We ran r²SCAN+rVV10 on a short-circuited TiN(111)/ZrO₂(001)/TiN(111) capacitor with a polar Pca2_1 film and Ti-terminated electrodes (6 cation planes thick, rock-salt TiN strained to fit the film, abrupt single-domain model, polarization counted from cubic fluorite) (remark: this method missed its lab check; the film is so thin that its interfaces distort its middle; includes any change in the interface's bonding) and found that its electron barrier change ΔΦn upon polarization switching (away from the electrode minus toward it) is 0.29 eV, its change in electron Schottky barrier height on polarization reversal, scaled to a thick film (P away from minus toward the electrode) is 0.40 eV and its λ_eff is 0.032 Å.
When tetrakis(dimethylamido)hafnium adsorbed on AlN(0001) with 3/4 ML NH₂ and 1/4 ML NH₃ on the top-layer Al atoms (1.00 nm² cell, gas at 10 Pa) is calculated with transition-state theory on r²SCAN+rVV10 (remark: not checked against measurements; the polar slab has an unscreened field), the log10 of the equilibrium fractional coverage by the intact molecule at 250 °C, ignoring reactions is -9.3.
We ran r²SCAN+rVV10 on Mo/Rh(111) surface alloy with 0.25 ML Mo in the top layer (remark: the slab's magnetism may be an artefact; the added element's arrangement is assumed) and found that its work function φ is 5.24 eV.
We ran PBE0-D3(BJ)//ωB97X-D3(BJ) on the gas-phase dissociative electron attachment e⁻ + Mo(MeCp)(NO) → Mo(MeCp)⁻ + NO (remark: not checked against measurements; a ground state's spin is unsure) and found that its thermochemical onset at 0 K is 2.63 eV.
When CH₂CC(C)CHCHC* → CH₂CCCHCHC* + C* on Ni/Si-terminated NiSi(111) is calculated with harmonic transition-state theory on r²SCAN+rVV10//rev-vdW-DF2 (remark: the same calculation in rev-vdW-DF2 missed its lab check on barriers; the surface itself rearranges), the common logarithm of the rate constant of the back reaction in s⁻¹ per site, at 300 °C and unit coverages is -0.8.
We ran optB88-vdW//rev-vdW-DF2 on SiH₃SiH₂ on Br-precovered Mo(110) (6.2 Br/nm²) (1.12 nm² cell) (remark: the same calculation in rev-vdW-DF2 missed its lab check on clean surfaces; an adsorbed state may be short-lived) and found that its E_form using SiH₄ gas and H₂ gas as references is -0.95 eV and its weakening of adsorption relative to the clean surface (positive if weaker) is 1.14 eV.
When the band of the O-H stretch of hydrogen-bonded OH bonded to two Hf (3 modes per cell) at the reacting site before the step O-H* + HfI4 → O-HfI3* + HI on hydroxylated monoclinic HfO₂(-111) with terminal and bridging OH densities of 2.3 and 2.3 nm⁻² respectively (1.3 nm² cell) is calculated with DFT-PBEsol (remark: such values missed their lab check in r2SCAN+rVV10), the ω_harm (intensity-weighted mean) is 2682 cm⁻¹.
When wurtzite GaN with Zn on 25% of the cation sites and Hf on 25% of the cation sites (stress-free, one quasi-random Ga24Zn12Hf12N48 cell, single domain) is calculated with DFT-PBEsol (remark: the same calculation in r2SCAN+rVV10 missed its lab check), the piezo coefficient d33 is 23.7 pm/V, the piezo coefficient d31 is -8.5 pm/V, the piezo coefficient d15 is -3.9 pm/V and the effective piezoelectric coefficient d33,f of a clamped film along c is 13.25 pm/V.
We ran ωB97M-V//ωB97X-D3(BJ) on dissociative attachment (e + NbH → Nb⁻ + H, gas phase) (remark: not checked against measurements; an atom's spin-orbit lowering may be too small) and found that its thermochemical onset at 0 K is 1.96 eV.
We ran rev-vdW-DF2 on r²SCAN+rVV10 geometries on one Sr atom on free-standing pristine monolayer 1H-MoS2 (remark: the same calculation in r2SCAN+rVV10 missed its lab check) and found that its E_sheet + E_free atom − E_sheet+atom at the most stable site is 1.19 eV and its energy at the top of the pass-through barrier, relative to the atom far from the sheet is 6.26 eV.
When a pair made of silicon on the aluminum site and carbon on the oxygen site in alpha-alumina in No. 167 (charge -3, C1 symmetry, local vibrational mode: the highest of 2, shared by the defect's C and Si) is calculated with DFT-r2SCAN (remark: its lab check passed, but had no case like this), the isotopic shift Δν in the harmonic approximation (³⁰Si relative to ²⁸Si at the Si atom of the defect) is -6.8 cm⁻¹ and the harmonic isotopic shift Δν relative to ¹²C on ¹³C labeling of the defect's C atom is -33.4 cm⁻¹.
When Al–F bond cleavage (Al(CH₃CH(CH₂)CH₃)3F* → Al(CH₃CH(CH₂)CH₃)3* + F*) on the Al/Ir termination of IrAl(110) is calculated with optB88-vdW//rev-vdW-DF2 (remark: the same calculation in rev-vdW-DF2 missed its lab check; a bond is so stretched that an adsorbate may be little more than its pieces; the barrier may be far too high, as the path may not begin at the reactant's lowest pose), the activation energy from the adsorbed reactant is 1.22 eV.